First-principles data

1. C8H7N3O4 (P-1): r2SCAN+rVV10 occupation n_2p per N atom 3.4, normalized first moment of the occupied N 2p projected density of states about the VBM -5.61 eV
2. NbSbO4 (P-1): r2SCAN occupation n_4d per Nb atom 2.5, normalized first moment of the occupied Nb 4d projected density of states about the VBM -4.33 eV, occupation n_5s per Sb atom 1.6, normalized first moment of the occupied Sb 5s projected density of states about the VBM -5.99 eV, occupation n_5p per Sb atom 1.4, normalized first moment of the occupied Sb 5p projected density of states about the VBM -3.87 eV
3. Li2MnVP2O8F2 (P-1): r2SCAN+U occupation n_3d per Mn atom 4.8, normalized first moment of the occupied Mn 3d projected density of states about the VBM -4.45 eV, occupation n_3d per V atom 3.0, normalized first moment of the occupied V 3d projected density of states about the VBM -2.46 eV, occupation n_3p per P atom 1.0, normalized first moment of the occupied P 3p projected density of states about the VBM -6.74 eV
4. CsLi7(P2O7)2 (P-1): r2SCAN occupation n_5p per Cs atom 6.0, normalized first moment of the occupied Cs 5p projected density of states about the VBM -5.91 eV, occupation n_3p per P atom 1.1, normalized first moment of the occupied P 3p projected density of states about the VBM -4.77 eV, occupation n_2p per O atom 5.1, normalized first moment of the occupied O 2p projected density of states about the VBM -2.44 eV